First-principles data

compound  space group  method  result
CaSeO3  Pnma  DFT-r2SCAN  average Bader volume per Ca atom 12.1 Å3; average Bader volume per Se atom 14.2 Å3; average Bader volume per O atom 15.2 Å3
Y2PtSn4  Amm2  DFT-r2SCAN  average Bader volume per Y atom 17.5 Å3; average Bader volume per Pt atom 26.6 Å3; average Bader volume per Sn atom 28.5 Å3